DFT (LDA) run on Mg-Cu-Ga compound Mg2Cu3Ga (space group P6_3/mmc, No. 194), Sn-for-Ga substitution, doped with 16.7% tin finished: N(E) within ~0.4 eV of E_F = 0.256 states/eV per atom